First-principles data

When an O atom (neighbours Ga at 1.87 Å (which has 4 O), In at 2.09 Å (4 O), In at 2.14 Å (5 O); 2.57 Å from the defect) at an O vacancy holding one H (charge 0; as H on metal; the missing O was bonded to 2 In, 1 Ga and 1 Zn; nearest metals In at 1.9 Å, In at 2.0 Å, In at 2.6 Å, In at 2.8 Å and Ga at 3.4 Å) in amorphous In-Ga-Zn oxide (In:Ga:Zn = 2:3:1) is calculated with HSE06 on r2SCAN geometries (remark: a learned potential made the glass; this form is never the stable one in HSE06), the integrated s spin density within the atom's PAW sphere is 0.008 electrons and the atomic p spin population (PAW sphere) is 0.070 electrons.